Al5In3P2As2Sb4 in Cm, No. 8 was studied in SCAN (remark: doubtful: it includes the strain energy of another functional's geometry), where its energy of mixing from In4PAsSb2 and Al4PAsSb2 in the Pm structure equals 21.61 meV/atom.